Calculated properties

r2SCAN meta-GGA gives the (010) face of Mg7Pt23Au4 (space group Cmmm, no. 65) an electron work function of 5.5 eV.

r2SCAN meta-GGA gives the (10-11) face of Mg2Ni3Pt (space group R-3m, no. 166) an electron work function of 3.5 eV.

r2SCAN meta-GGA predicts that the (0001) face of V2Pt2C (space group P-3m1, no. 164) has an electron work function of 4.6 eV.

r2SCAN meta-GGA gives the (411) surface of Co5Pt4 (space group I4/mmm) an electron work function of 4.9 eV.

r2SCAN meta-GGA gives the (0001) surface of AcAl3 (space group P63/mmc) an electron work function of 3.2 eV.

r2SCAN meta-GGA predicts that the (211) face of Nb2B (space group I4/mcm, no. 140) has an electron work function of 4.3 eV.

r2SCAN meta-GGA gives the (211) face of Rh3Sn (space group Pm-3m, no. 221) an electron work function of 4.5 eV.

r2SCAN meta-GGA gives the (10-10) face of Sc2Ti3B2C4 (space group P63/mmc, no. 194) an electron work function of 3.6 eV.

r2SCAN+rVV10 predicts that the (110) face of VGaAl2 (space group I4/mmm, no. 139) has an electron work function of 4.1 eV.

r2SCAN meta-GGA predicts that the (001) face of ZrZnAs2 (space group Pmmn, no. 59) has an electron work function of 4.6 eV.

r2SCAN meta-GGA gives the (211) face of Zr6Al2N (space group Fm-3m, no. 225) an electron work function of 3.6 eV.

r2SCAN+rVV10 predicts that the (001) face of HfTaSe4 (space group P2/m, no. 10) has an electron work function of 5.3 eV.

r2SCAN meta-GGA gives the (010) surface of LiV3Cu3 (space group Cmmm) an electron work function of 2.9 eV.

r2SCAN meta-GGA predicts that the (10-10) surface of MnNi5Ge3 (space group P63/mcm) has an electron work function of 4.8 eV.

r2SCAN meta-GGA predicts that the (10-12) surface of HfZrN2 (space group P63/mmc) has an electron work function of 3.6 eV.

r2SCAN meta-GGA gives the (001) face of Hf6Hg4C5 (space group C2/m, no. 12) an electron work function of 4.4 eV.

GGA-PBEsol gives the (11-24) face of ThRuInH2 (space group P63/mmc, no. 194) an electron work function of 3.8 eV.

r2SCAN meta-GGA gives the (0001) face of Mo13N24 (space group P-6m2, no. 187) an electron work function of 7.0 eV.

r2SCAN meta-GGA predicts that the (0001) face of Mo2Au2CO2 (space group R-3m, no. 166) has an electron work function of 7.3 eV.

r2SCAN meta-GGA predicts that the (10-11) face of NbWC2 (space group P63/mmc, no. 194) has an electron work function of 3.7 eV.

r2SCAN meta-GGA predicts that the (10-17) face of Y2ON (space group R-3m, no. 166) has an electron work function of 2.2 eV.

r2SCAN+rVV10 predicts that the (0001) surface of KSi2 (space group P-3m1) has an electron work function of 1.8 eV.

r2SCAN meta-GGA predicts that the (331) face of cubic Laves phase TiCr2 (spin-unpolarized) has an electron work function of 3.8 eV.

r2SCAN meta-GGA predicts that the (211) face of ZrV26 (space group Im-3m, no. 229) has an electron work function of 4.0 eV.